Calculated properties

formula & symmetry & system & method & remark & result \\
\hline
ilmenite-type ZnSiO3 & - & ε_[1-100] = +0.75%, uniaxial & rigid-ion Morse (force field) & - & strain energy 0.331 meV/atom; stress along the uniaxial loading direction (positive for tension) 1.543 GPa \\
Sn2PbSi & Pmm2, no. 25 & using the Sn2GeSi cell parameters & GGA-PBE & doubtful & mean density of states in a window of roughly ±0.2 eV centred on EF 0.058 states/eV per atom \\
Pb3S2Se & I4/mmm, no. 139 & - & TPSS & - & ΔHf -0.58 eV per atom \\
Co22InB6 & Fm-3m, no. 225 & - & GGA-PBE & - & largest atomic spin magnetic moment 1.970 μB \\